[r²SCAN+rVV10] Cd5ZnS3Se3 in Cm, neutral Cd vacancy (site 2 of 5), 24-atom cell (remark: doubtful: the moment doesn't fit the electron count, so bands are partly filled on this k-mesh): net spin moment of the cell = 1.561 μB, largest spin moment on one atom = 0.294 μB